{"compound": "ZrTe5 (zirconium pentatelluride)", "space_group": "Cmcm, no. 63", "method": "r2SCAN+D4", "flat-surface absorptance averaged over the solar spectrum [%]": 54, "Q_LSP (−ε′/ε″) at 633 nm": 0.00, "reflectance at 633 nm [%]": 48, "absolute reflectance anisotropy between polarizations at 633 nm [points]": 28}
{"compound": "Sc2CoCuSn2", "space_group": "Pmc2_1, no. 26", "system": "wavelength: 633, thickness: 10", "method": "r2SCAN+rVV10", "flat-surface absorptance averaged over the solar spectrum [%]": 49, "T_vis (daylight, 10 nm thick film) [%]": 26, "width of the photon-energy range with indefinite permittivity [eV]": 0.00, "absolute reflectance anisotropy between polarizations at 633 nm [points]": 7, "color coordinate difference a* − b*": -3.7}
{"compound": "LaCo5Ge3", "space_group": "Cmcm", "method": "DFT-r2SCAN", "flat-surface absorptance averaged over the solar spectrum [%]": 45, "T_vis (daylight, 10 nm thick film) [%]": 25, "Q_LSP (−ε′/ε″) at 633 nm": 0.02, "reflectance at 633 nm [%]": 55, "⟨ε_2^inter⟩ (λ = 800–2500 nm)": 36.4, "average 700–1350 nm optical absorption per particle volume for a small spherical nanoparticle in water [μm² per μm³]": 4.6}
{"compound": "MnGe2Te4", "space_group": "R-3m, no. 166", "method": "DFT-r2SCAN", "flat-surface absorptance averaged over the solar spectrum [%]": 54, "T_vis (daylight, 200 nm thick film) [%]": 0.00, "Q_LSP (−ε′/ε″) at 555 nm": 0.00, "reflectance at 555 nm [%]": 43}
{"compound": "Ni2In-type dicobalt germanide", "method": "DFT-r2SCAN", "flat-surface absorptance averaged over the solar spectrum [%]": 44, "T_vis (daylight, 200 nm thick film) [%]": 0.00, "Q_LSP (−ε′/ε″) at 555 nm": 0.00, "reflectance at 555 nm [%]": 50}
{"compound": "W6Fe7", "space_group": "R-3m, no. 166", "method": "DFT-r2SCAN", "flat-surface absorptance averaged over the solar spectrum [%]": 36, "T_vis (daylight, 10 nm thick film) [%]": 14.8, "Q_LSP (−ε′/ε″) at 555 nm": 0.07, "reflectance at 555 nm [%]": 60, "absolute reflectance anisotropy between polarizations at 555 nm [points]": 1}
{"compound": "CaFe2Si2", "space_group": "I4/mmm", "method": "DFT-r2SCAN", "flat-surface absorptance averaged over the solar spectrum [%]": 48, "T_vis (daylight, 10 nm thick film) [%]": 27, "Q_LSP (−ε′/ε″) at 633 nm": 0.00, "reflectance at 633 nm [%]": 50}
{"compound": "Ca5Ge3", "space_group": "I4/mcm, no. 140", "system": "wavelength: 190, thickness: 10", "method": "DFT-r2SCAN", "flat-surface absorptance averaged over the solar spectrum [%]": 57, "T_vis (daylight, 10 nm thick film) [%]": 22, "width of the photon-energy range with indefinite permittivity [eV]": 0.00, "absolute reflectance anisotropy between polarizations at 190 nm [points]": 1}
{"compound": "MnAl2Si", "space_group": "P6_3/mmc, no. 194", "method": "DFT-r2SCAN", "flat-surface absorptance averaged over the solar spectrum [%]": 56, "T_vis (daylight, 10 nm thick film) [%]": 40, "Q_LSP (−ε′/ε″) at 633 nm": 0.00, "reflectance at 633 nm [%]": 37}
{"compound": "ScCoGe", "space_group": "Pnma, no. 62", "method": "DFT-r2SCAN", "flat-surface absorptance averaged over the solar spectrum [%]": 49, "T_vis (daylight, 10 nm thick film) [%]": 27, "Q_LSP (−ε′/ε″) at 633 nm": 0.00, "reflectance at 633 nm [%]": 49, "⟨ε_2^inter⟩ (λ = 800–2500 nm)": 32.7, "average 700–1350 nm optical absorption per particle volume for a small spherical nanoparticle in water [μm² per μm³]": 5.3}
{"compound": "NdCo2Ge2", "space_group": "I4/mmm, no. 139", "method": "r2SCAN+rVV10", "flat-surface absorptance averaged over the solar spectrum [%]": 50, "T_vis (daylight, 10 nm thick film) [%]": 33, "Q_LSP (−ε′/ε″) at 633 nm": 0.00, "reflectance at 633 nm [%]": 44}
{"compound": "VTe2 (vanadium(IV) telluride)", "space_group": "P-3m1, no. 164", "method": "DFT-r2SCAN", "flat-surface absorptance averaged over the solar spectrum [%]": 53, "T_vis (daylight, 10 nm thick film) [%]": 40, "Q_LSP (−ε′/ε″) at 633 nm": 0.00, "reflectance at 633 nm [%]": 43, "⟨ε_2^inter⟩ (λ = 800–2500 nm)": 27.3, "average 700–1350 nm optical absorption per particle volume for a small spherical nanoparticle in water [μm² per μm³]": 6.8}